With PBEsol+D3(BJ), we obtain for wurtzite CdS (No. 186) (uniaxially strained by +1% along [0001]) a calculated band gap of 1.00 eV. In the lab, unstrained CdS (wurtzite, P63mc) shows a band gap of 2.5 eV.
With ωB97X, we obtain for GaInSc2N4 (No. 99) a calculated band gap of 6.31 eV.